{"compound": "ZnNi5", "space_group": "P6/mmm", "method": "HSE06", "density of states N(E) averaged over approximately E_F ± 0.2 eV [states/eV per atom]": 0.459, "spin polarisation near the Fermi level [%]": -52.35, "highest spin moment of any atom [Bohr magnetons]": 0.886}
{"compound": "RuWO5", "space_group": "Amm2", "system": "+1.5% biaxial strain in the (100) plane", "method": "WC", "density of states N(E) averaged over approximately E_F ± 0.2 eV [states/eV per atom]": 0.241}
{"compound": "YCoAl4", "space_group": "Cmcm", "method": "PET-OMat-S (machine-learned potential)", "volume [Å³ per atom]": 17.3}
{"compound": "Hg2Zn4S2Te3Se", "space_group": "Cm", "method": "LMBJ", "calculated minimum vertical band gap [eV]": 0.802}
{"compound": "Au2CuPbTe4", "space_group": "I-42m", "method": "vdW-DF2", "remark": "doubtful: it includes the strain energy of another functional's geometry", "E_form [eV per atom]": 0.13}
{"compound": "Rh4AuMg3", "space_group": "I4_1/amd", "method": "PBEsol", "density of states N(E) averaged over approximately E_F ± 0.4 eV [states/eV per atom]": 0.849, "energy relative to the ordered P4/mmm structure [meV atom⁻¹]": -8.582}
{"compound": "CoNi4Si10", "space_group": "C2/m", "system": "-2% uniaxial strain along [001]", "method": "r2SCAN", "density of states N(E) averaged over approximately E_F ± 0.4 eV [states/eV per atom]": 0.196, "total energy per atom referenced to zero strain [meV atom⁻¹]": 5.159, "uniaxial normal stress (compression negative) [GPa]": -6.368}
{"compound": "C2H6Cl5SeTa", "space_group": "Cmc2_1", "system": "-1% biaxial strain in the (001) plane", "method": "r2SCANh", "calculated minimum vertical band gap [eV]": 3.224}
{"compound": "MgPdPtGe2", "space_group": "I-4m2", "method": "HSE12", "volume [Å³ per atom]": 18.0}
{"compound": "Ta3Ir3Ge2Si", "space_group": "P-62m", "method": "HSE06", "calculated VBM–CBM gap [eV]": 0.00}
{"compound": "ZnInAsTe", "space_group": "R3m", "method": "RPA@r2SCAN", "E_form [eV per atom]": -0.45}
{"compound": "RbHgCO3F", "space_group": "P-6m2", "system": "on the lattice of RbCdCO3F", "method": "r2SCAN+D3(BJ)", "remark": "doubtful", "hole eff. mass (directional harmonic avg.) [m_e]": 1.755}
{"compound": "Hf2CoN2", "space_group": "I4/mmm", "method": "HSE06", "calculated VBM–CBM gap [eV]": 0.00}
{"compound": "Sn3Se2Te", "space_group": "P-3m1", "system": "started as P-3m1", "method": "r2SCAN+rVV10", "E_form [eV per atom]": -0.38}
{"compound": "Ta3TiC2Pb2", "space_group": "P3m1", "method": "PBEsol", "C33 [GPa]": 244.4, "C44 [GPa]": 80.17, "Poisson's ratio ν_H in the Hill approximation": 0.285, "longitudinal sound speed in the polycrystalline material [km/s]": 4.435, "polycrystalline shear wave velocity [km/s]": 2.432, "Debye temperature derived from elastic moduli [K]": 321.5}
{"compound": "Ag4Hf2Se5S", "space_group": "Pm", "method": "PBEsol", "optical absorption threshold at 10 per micron [eV]": 1.608, "optical reflectivity at a wavelength of 589 nm [%]": 35.80, "index of refraction n for 589 nm light": 3.651, "optical extinction coefficient at a wavelength of 589 nm": 1.057, "index of refraction n for 193 nm light": 1.844, "optical extinction coefficient at a wavelength of 193 nm": 1.626}